Computed values

When InSnBi2 [P-4m2] is calculated with linear response in r2SCAN, the electron-phonon coupling λ in r2SCAN is 0.42. When Ti4TaN5 [I4/m] is calculated with linear response in r2SCAN, the electron-phonon coupling λ in r2SCAN is 0.92.